Task: estimate the DFT-r2SCAN result for MgCo6AsP3 [No. 38].
Answer: resistivity times mean free path along worst axis 36.6 ×10⁻¹⁶ Ω m² and spin polarisation of current 53 %

Task: estimate the r2SCAN+U result for CaMnMo2O8 [No. 119].
Answer: hole mass (in the ab plane) 3.4 m_e and hole mass (along c) 13 m_e

Q: What does DFT-r2SCAN give for Ca3SbO6 [C2/m]?
A: The resistivity times mean free path along worst axis is 370 ×10⁻¹⁶ Ω m² and the spin polarisation of current is -100 %.

Q: What does DFT-r2SCAN give for Ba2NiAgN [No. 123]?
A: The nearest neighbours (Ni–N) is 1.78 Å, the nearest neighbours (Ba–N) is 2.90 Å and the nearest neighbours (Ba–Ag) is 3.40 Å.